Calculations on BaLa<sub>2</sub>Pt in #160 with DFT (PBEsol) yield a lowest optical phonon at the zone centre (negative if imaginary) of 28.42 cm⁻¹.
Calculations on Ta<sub>5</sub>Mo<sub>2</sub> in #166 with PET-OMAD-S (machine-learned potential) yield a lowest optical phonon at the zone centre (negative if imaginary) of 99.65 cm⁻¹.
With r2SCAN meta-GGA, we obtain for Ba<sub>2</sub>H<sub>2</sub>O<sub>2</sub>ClBr in #156 a lowest optical phonon at the zone centre (negative if imaginary) of 26.73 cm⁻¹, a mean electronic relative permittivity of 2.749, a long-wavelength refractive index (mean over directions) of 1.658 and a birefringence (extraordinary less ordinary index) of -0.011.
With PET-OMat-S (machine-learned potential), we obtain for Ti<sub>2</sub>AgZn in #139 a lowest optical phonon at the zone centre (negative if imaginary) of 139.3 cm⁻¹.
With PET-OMat-S (machine-learned potential), we obtain for TiAgZn<sub>2</sub> in #225 a lowest optical phonon at the zone centre (negative if imaginary) of 138.6 cm⁻¹.
Calculations on Y<sub>3</sub>RuZn<sub>2</sub> in #123 with SevenNet-l3i5 (machine-learned potential) yield a lowest optical phonon at the zone centre (negative if imaginary) of 63.44 cm⁻¹.
With DFT (PBEsol), we obtain for InAl4PAs4 in R3m (+0.75% uniaxial strain along [0001]) a lowest optical phonon at the zone centre (negative if imaginary) of 40.01 cm⁻¹.
Experimentally, Cu2ZnSnSe4 (I-4) has a thermal conductivity of 3.2 W/(m K). With r2SCAN meta-GGA, we obtain for kesterite Cu2ZnSnSe4 in I-4 a lowest optical phonon at the zone centre (negative if imaginary) of 60.95 cm⁻¹, a mean lattice thermal conductivity at 300 K of 7.160 W/(m K), a lattice thermal conductivity across the c axis at 300 K of 7.097 W/(m K), a lattice thermal conductivity along the c axis at 300 K of 7.285 W/(m K) and a mean lattice thermal conductivity at 300 K with a single isotope of each element of 7.232 W/(m K).
With HSEsol, we obtain for Sr<sub>2</sub>NbO<sub>4</sub> in #139 (uniaxial strain ε = +1% along [110]) a lowest optical phonon at the zone centre (negative if imaginary) of 87.19 cm⁻¹.
With r2SCAN meta-GGA, we obtain for Sr<sub>2</sub>ZnSbAs in #36 a lowest optical phonon at the zone centre (negative if imaginary) of 49.12 cm⁻¹, a mean lattice thermal conductivity at 300 K of 1.706 W/(m K) and a mean lattice thermal conductivity at 300 K with a single isotope of each element of 1.720 W/(m K).
Calculations on Ni<sub>2</sub>Ga<sub>2</sub>Sn in #164 (biaxially strained by -3% in the (0001) plane) with HSE06 hybrid DFT yield a lowest optical phonon at the zone centre (negative if imaginary) of 124.4 cm⁻¹.
Calculations on Rb<sub>2</sub>CdF<sub>2</sub>I<sub>2</sub> in #139 (biaxially strained by -0.5% in the (001) plane) with DFT (PBEsol) yield a lowest optical phonon at the zone centre (negative if imaginary) of 35.86 cm⁻¹, a mean electronic relative permittivity of 3.433, a long-wavelength refractive index (mean over directions) of 1.853 and a birefringence (extraordinary less ordinary index) of 0.155.